Simulation summary

According to HSE06+BSE, SnHfO3 (R3m) has a refractive index at 589 nm with excitons of 2.458. At the G0W0+BSE level, AlN (F-43m) (+1.5% axial strain along [111] at fixed cross-section) shows a refractive index at 589 nm with excitons of 2.206. In experiments on unstrained AlN (P63mc), the refractive index is 2.1 (infrared). According to HSE06+BSE, Li2CaOSe (P4/mmm) has a refractive index at 589 nm with excitons of 2.374. According to HSE06+BSE, 4H-SiC (under +4.5% shear between [0001] and [1-100]) has a refractive index at 589 nm with excitons of 2.664. When unstrained SiC (4H, P63mc) is measured, the refractive index is 2.64 (at 600 nm). At the G0W0+BSE level, TlGaO2Cl2 (C2/c) shows a refractive index at 589 nm with excitons of 2.214. According to G0W0+BSE, CaGeAs2O8 (C2/m) has a refractive index at 589 nm with excitons of 1.795. According to HSE06+BSE, TeO2 (Pmc2_1) has a refractive index at 589 nm with excitons of 2.415. In experiments on TeO2 (amorphous), the refractive index is 2.2 (at 589 nm). According to HSE06+BSE, Ba2CN2O (R-3m) (constrained to the Sr2CN2O lattice) has a refractive index at 589 nm with excitons of 2.022. At the HSE06+BSE level, MgGa2SiO6 (R3) shows a refractive index at 589 nm with excitons of 1.929. At the HSE06+BSE level, LaLuY2O6 (Pm) (uniaxially strained by -0.5% along [100]) shows a refractive index at 589 nm with excitons of 2.149. According to HSE06+BSE, CdHfO3 (R-3) has a refractive index at 589 nm with excitons of 2.194. At the HSE06+BSE level, Cd2Zr3O8 (C2/m) (-2.4% uniaxial strain along [001]) shows a refractive index at 589 nm with excitons of 2.178. At the HSE06+BSE level, NaCl-type SrO (+1.6% biaxial strain in (001), no Poisson relaxation) shows a refractive index at 589 nm with excitons of 2.081. Experiment gives unstrained SrO (Fm-3m) a refractive index of 1.87 (average index). According to HSE06+BSE, SrBrCl (P4/nmm) (1/1 superlattice) has a refractive index at 589 nm with excitons of 1.935. At the HSE06+BSE level, Tl2CdZnF6 (P4/mmm) (at p = 8 GPa) shows a refractive index at 589 nm with excitons of 1.966. According to HSE06+BSE, MgZnGa4O8 (F-43m) has a refractive index at 589 nm with excitons of 1.923. Experiment gives Zn0.5Mg0.5Ga2O4 (alloy, spinel, Fd-3m) a refractive index of 2.013 (single crystal, at 300 nm, ellipsometry).